gaseous CoI(CO)3, name: tricarbonyliodocobalt
functional: CCSD(T)//ωB97X-D3(BJ)
remark: not checked against measurements; a large triples correction; a ground state's spin is unsure; spin-contaminated
adiabatic EA: 2.39 eV